First-principles data

An O atom (bonded to 1 Si at 1.65 Å and 2 Hf at 2.09 to 2.12 Å; 2.4 Å from the defect's centre; 0.2 Å into the monoclinic HfO2 from the interface) at an O vacancy (charge 0; 2.6 Å into the monoclinic HfO2 from the interface) in a stack of monoclinic-phase (001) HfO2 on top of a-SiO2 was studied in r²SCAN ΔSCF on HSE06 geometries (remark: atoms' shifts narrowly missed their lab check; one small model of the interface), where its E_B(O 1s) − mean E_B(O 1s, interior of defect-free monoclinic HfO2) equals 0.52 eV. An O atom (bonded to 2 Si at 1.62 to 1.63 Å with an angle of 147°; 3.2 Å from the defect's centre; 3.8 Å into the amorphous SiO2 from the interface at the Si face (0001) of 4H-SiC) at a Si dangling bond (backed by three O) (charge 0; spin moment 1 μB; 4.6 Å into the amorphous SiO2 from the interface at the Si face (0001) of 4H-SiC) in a stack of 4H-SiC with SiO2 films on its polar faces was studied in r²SCAN ΔSCF on HSE06 geometries (remark: atoms' shifts narrowly missed their lab check; one small model of the interface; the mean of any spin-split line), where its core-level shift (CLS) of O 1s from its mean binding energy inside the pristine (defect-free) amorphous SiO2 equals -0.16 eV. Within HSE06 ΔSCF, an O atom (bonded to 2 Si at 1.61 to 1.64 Å with an angle of 178°; 2.5 Å into the amorphous SiO2 from the Si/SiO2 interface at the channel's upper face) in a stack of HfO2/SiO2 on Si(001) (model 2) (remark: atoms' shifts narrowly missed their lab check; one small model of the interface) is found to have an O 1s XPS chemical shift referenced to the mean line in the interior of the amorphous SiO2 above the channel of -0.03 eV. An O atom (bonded to 3 Ga at 1.78 to 1.94 Å; 2.9 Å from the defect's centre; 1.3 Å into the β-Ga2O3 from the interface) at an O vacancy with added F (charge +1; 1.1 Å into the β-Ga2O3 from the interface) in a stack of a-Al2O3 on (-201)-oriented β-Ga2O3 was studied in HSE06 ΔSCF (remark: atoms' shifts narrowly missed their lab check; one small model of the interface; the glass has partly ordered), where its core-level O 1s binding-energy shift (relative to the mean line inside the β-Ga2O3 without the defect) equals 0.51 eV. Within r²SCAN ΔSCF on HSE06 geometries, an O atom (bonded to 2 Al at 1.84 to 1.92 Å and 1 Zr at 2.10 Å; 2.2 Å from the defect's centre; 0.4 Å into the amorphous Al2O3 from the interface) at an O vacancy (charge +2; 0.6 Å into the amorphous ZrO2 from the interface) in a stack of all-amorphous ZrO2-on-Al2O3 stack (remark: atoms' shifts narrowly missed their lab check; one small model of the interface; includes a wider rearrangement of the stack) is found to have an O 1s CLS vs. the same atom with the defect absent of 1.21 eV. O on As's site next to O on As's site in zinc-blende GaAs (F-43m) (charge +2, atom: O with 3 Ga at 1.98 to 2.03 Å, part of the defect) was studied in PBEsol ΔSCF on r²SCAN geometries (remark: such values missed their lab check; one k-point can split like atoms by about 0.3 eV; less sure, as charge may have moved towards the hole), where its O 1s core-level shift with respect to O_As in the +1 charge state equals 0.20 eV. Within PBEsol ΔSCF on r²SCAN geometries, the point defect Ru(i) in sapphire (Al2O3) (charge -2, atom: O with 4 Al at 1.80 to 2.33 Å, 1 Ru at 2.03 Å and 2 O at 2.20 to 2.28 Å, part of the defect) (remark: such values missed their lab check) is found to have an O 1s core-level binding energy shift from the defect-free crystal of -2.27 eV. The point defect Sb(La) in hexagonal La2O3 (charge -2, on the O site with 4 La at 2.37 to 2.45 Å, atom: O with 5 La at 2.37 to 2.88 Å and 2 O at 2.89 to 3.00 Å, 3.0 Å from the defect) was studied in r²SCAN ΔSCF (remark: such values missed their lab check), where its O 1s BE shift referenced to the same crystallographic site in the pristine host equals -0.42 eV, its O 1s BE shift referenced to the mean over O sites in the pristine host equals -0.68 eV, its O 1s BE shift due to initial-state effects, relative to the same lattice site in the pristine bulk equals -0.49 eV and its final-state relaxation contribution to the O 1s BE shift from the perfect-lattice value at the same site equals 0.07 eV. Within r²SCAN ΔSCF, a vacancy of Mg next to a vacancy of O in MgO (Fm-3m) (charge -2, atom: O with 5 Mg at 1.98 to 2.05 Å, 2.2 Å from the defect) (remark: such values missed their lab check) is found to have an O 1s core-level binding energy shift from the defect-free crystal of -1.45 eV, an initial-state contribution to the O 1s core-level shift relative to the perfect crystal of -1.53 eV and a final-state relaxation contribution to the O 1s BE shift from the perfect-lattice value of 0.08 eV. Within r²SCAN ΔSCF, an O atom (of a hydroxyl; neighbours Zn at 1.95 Å (which has 4 O), In at 2.17 Å (4 O); H at 0.984 Å; 0.98 Å from the defect) at interstitial H (charge -1; as a hydroxyl; nearest metals Ga at 2.5 Å, Zn at 2.5 Å, In at 2.6 Å, In at 2.6 Å and Zn at 3.3 Å) in amorphous InGaZnO4 (cooled at 3 K/ps) (remark: a learned potential made the glass; it may ionize in a larger cell; metals trap two of the electrons, and in HSE06 such forms are almost never as stable as charge +1; without the cell's charged background, about 0.2 eV higher per unit of positive charge) is found to have an O 1s XPS binding energy shift vs. the mean over O atoms in the defect-free film of 0.02 eV. An O atom (neighbours Ga at 1.87 Å (which has 4 O), Ga at 1.89 Å (5 O), Ga at 2.07 Å (6 O), Ga at 2.32 Å (5 O)) in amorphous Ga2O3 (defect-free, quenched sample 4) was studied in r²SCAN ΔSCF (remark: not checked against measurements; a learned potential made the glass), where its O 1s XPS binding energy shift vs. the mean over O atoms in the defect-free film equals -0.02 eV. Within PBEsol ΔSCF on HSE06 geometries, an O atom (bonded to 1 Si at 1.53 Å; 0.0 Å from the defect's centre; 5.5 Å into the amorphous SiO2 from the interface) at an O dangling bond (backed by one Si) (charge -1; 5.5 Å into the amorphous SiO2 from the interface) in a stack of SiO2 on Si(001) under 1.5% biaxial tension (remark: atoms' shifts narrowly missed their lab check; one small model of the interface) is found to have a core-level shift (CLS) of O 1s from its mean binding energy inside the pristine (defect-free) amorphous SiO2 of -5.19 eV, an initial-state O 1s CLS vs. the mean line of the defect-free a-SiO2 interior of -4.63 eV and a final-state relaxation component of the oxygen 1s photoemission shift from the average line inside the amorphous SiO2 before the defect is introduced of -0.56 eV.